According to PBEsol, BiCa$_{4}$As (space group I4mm) has a lattice parameter a of 4.652 Å and a unit-cell parameter c of 16.30 Å.
At the PBE level, O substituting for N in rock-salt TiN (space group Fm-3m) (1 in 16) shows a lattice parameter a of 4.255 Å, an average bond length at the dopant site (6 nearest neighbors) of 2.230 Å and a relative variation of the volume per atom of 0.412 %.